DFT results

We ran PBEsol on CaWMnP2 in I-4m2 and found that its near-Fermi-level density of states (DOS, window half-width ≈ 0.2 eV) is 0.653 states/eV per atom, its spin polarisation near the Fermi level is -1.04 % and its largest on-site spin moment is 2.204 μ_B.
We ran LDA on FePtF6 in R-3 and found that its near-Fermi-level density of states (DOS, window half-width ≈ 0.2 eV) is 0.319 states/eV per atom, its spin polarisation near the Fermi level is -99.95 % and its largest on-site spin moment is 3.699 μ_B.